DFT results

- Pd3AuSn2Sb6 (R-3): LAK DOS within ~0.4 eV of EF 0.409 states/eV per atom
- monoclinic TaV5N10 (Cm, #8): r²SCAN average distance d_avg from Ta to the 6 nearest atoms 2.057 Å, average distance d_avg from V to the 6 nearest atoms 1.985 Å
- cubic MgIr2In (Fm-3m, #225), (110) surface, 11.1 Å film: r2SCAN+SOC (remark: doubtful) DOS within ~0.2 eV of EF 0.561 states/eV per atom
- orthorhombic Pt2Al (Pnma, #62), (100) surface, 10.8 Å film: HSE calculated E_gap 0.00 eV